First-principles data

Crystal  Symmetry  Theory  Density [g/cm³]  Decomposition energy ΔEd (compound minus competing phases) [meV atom⁻¹]  Cohesive energy [eV per atom]  Electronic DOS g(EF) [per eV per atom]
Y3HgS  Pnma  r²SCAN  6.43  30  4.34  0.58